{"compound": "In4As3Sb", "space_group": "No. 25", "system": "point defect Ge_In (next to 4 As), 1 out of 16", "method": "r2SCAN meta-GGA", "atomic volume change ΔΩ/Ω0 [%]": -0.588}
{"compound": "Zn2Mo3O8", "space_group": "P63mc", "system": "Sn substituting for Mo, 1 in 6", "method": "r2SCAN meta-GGA", "remark": "doubtful: the cells may differ in a second way, such as a distortion that only some of them made, so their differences needn't come from the stated change", "atomic volume change ΔΩ/Ω0 [%]": 0.237}
{"compound": "Mg3GaSn4", "space_group": "No. 47", "system": "point defect Si_Ga, 1 out of 4", "method": "r2SCAN meta-GGA", "atomic volume change ΔΩ/Ω0 [%]": -0.561}
{"compound": "rock-salt PbS", "system": "point defect Se_S, 12.5% Se-doped", "method": "HSE06 hybrid DFT", "remark": "doubtful", "atomic volume change ΔΩ/Ω0 [%]": 1.317}
{"compound": "alpha-AlF3", "space_group": "No. 167", "system": "point defect Cl_F, 1 out of 24", "method": "HSE06 hybrid DFT", "remark": "doubtful: two programs disagree under PBEsol", "atomic volume change ΔΩ/Ω0 [%]": 2.983}